Calculations on Ba2 Cu3 O6 (space group P4212) with HSE06 yield a theoretical least direct gap of 1.86 eV.